## Ca3MgTe4O16 (space group P2)
r²SCAN results
shear modulus: 46 GPa
Young's modulus: 119 GPa

## InBrCl2 (space group C2/c)
r2SCAN+rVV10 results
magnetic moment: 0.00 μB/atom

## orthorhombic perovskite lanthanum gallium oxide, v_O^{0}, O-rich
r²SCAN results
formation energy: 5.66 eV

## Ni5Ta4O15 (space group P-3)
HSE results
volume: 10.6 Å³/atom

## AcSnGe(105) surface (space group I41md)
r²SCAN results
surface energy: 0.52 J/m2

## Sr4Se3S (space group Pm-3m)
HSE results
theoretical least direct gap: 3.14 eV
theoretical band gap with spin-orbit coupling: 3.02 eV

## NaFe10Co12Bi2 (space group Pmma)
r²SCAN results
remark: the magnetic order is undecided
largest atomic moment: 3.09 μB
magnetisation: 1.71 T
size of the spin polarisation at Fermi level: 1 %
lead of parallel spins over the best other order: 0.0 meV per magnetic atom

## MgTiVO4(001) surface (space group P4122)
r²SCAN results
remark: on (001), N next to Mg and V, H to Mg
energy of NH3's fragments side by side in r2SCAN: -1.49 eV

## Pb2Sc5Ti2N6(0001) surface (space group P63/mmc)
r2SCAN+rVV10 results
work function: 4.68 eV

## tetragonal Nb4N3(100) surface
r²SCAN results
work function: 3.10 eV

## Li2BiTaO6 (space group R3)
r2SCAN+rVV10 results
formation energy: -2.18 eV/atom

## Nb4Mo10P7S14 (space group P321)
r2SCAN+rVV10 results
volume: 17.4 Å³/atom